| Formula | System | Method | N_p↑ − N_p↓ in the atom's PAW sphere [electrons] |
|---|---|---|---|
| α-alumina | interstitial O adjacent to interstitial O, charge +2, spin 1, about C1 symmetry, nucleus: O with 1 O at 1.31 Å and 1 Al at 1.79 Å, part of the defect, 3.4 Å from the atom with the most spin | DFT-HSE06 | 0.453 |